Within PBEsol, boundary self-diffusion in fcc Cu along the Σ5 (210)[001] STGB (remark: the same calculation in r2SCAN missed its lab check) is found to have a sum of migration energy along [001] and any defect formation energy of 0.75 eV, a sum of migration energy along [1-20] and any defect formation energy of 0.77 eV and an activation energy in the easiest direction minus the bulk value of -1.32 eV. Within PBEsol, lattice diffusion of N in Rh (remark: the same calculation in r2SCAN missed its lab check) is found to have a total activation energy for diffusion of 1.40 eV. nickel grain-boundary diffusion along the CSL Σ5 (310)[001] symmetric tilt boundary in face-centred cubic silver was studied in PBEsol (remark: the same calculation in r2SCAN missed its lab check), where its sum of migration energy along [001] and any defect formation energy equals 0.72 eV, its sum of migration energy along [1-30] and any defect formation energy equals 1.10 eV, its activation energy in the easiest direction minus the bulk value equals -1.28 eV and its activation energy in the easiest direction minus the bulk value, plus the segregation energy equals -1.55 eV. diffusion of carbon along the Σ3 (112)[1-10] symmetrical tilt grain boundary in body-centered cubic molybdenum was studied in PBEsol (remark: the same calculation in r2SCAN missed its lab check), where its sum of migration energy along [1-10] and any defect formation energy equals 2.03 eV, its sum of migration energy along [11-1] and any defect formation energy equals 2.26 eV, its activation energy in the easiest direction minus the bulk value equals 0.70 eV and its activation energy in the easiest direction minus the bulk value, plus the segregation energy equals -0.63 eV. Within RPBE, Ru self-diffusion along the Σ13 (31-40)[0001] symmetric tilt grain boundary in hcp Ru (remark: the same calculation in r2SCAN missed its lab check) is found to have a sum of migration energy along [0001] and any defect formation energy of 2.36 eV and a sum of migration energy along [5-720] and any defect formation energy of 2.48 eV. Within PBEsol, silver grain-boundary diffusion along the CSL Σ5 (310)[001] symmetric tilt boundary in face-centred cubic gold (remark: the same calculation in r2SCAN missed its lab check) is found to have a sum of migration energy along [001] and any defect formation energy of 0.82 eV. Within RPBE, diffusion of carbon along the Σ3 (111)[1-10] symmetrical tilt grain boundary in body-centered cubic niobium (remark: the same calculation in r2SCAN missed its lab check; a lower structure of the clean boundary exists) is found to have a sum of migration energy along [1-10] and any defect formation energy of 1.27 eV, a sum of migration energy along [11-2] and any defect formation energy of 1.31 eV, an activation energy in the easiest direction minus the bulk value of -0.08 eV and an activation energy in the easiest direction minus the bulk value, plus the segregation energy of -0.56 eV. Ni diffusion along the Σ7 (321)[-111] symmetric tilt grain boundary in bcc W was studied in r2SCAN (remark: this method missed its lab check), where its sum of migration energy along [-111] and any defect formation energy equals 0.79 eV, its sum of migration energy along [1-45] and any defect formation energy equals 4.27 eV, its activation energy in the easiest direction minus the bulk value equals -4.28 eV and its activation energy in the easiest direction minus the bulk value, plus the segregation energy equals -5.71 eV.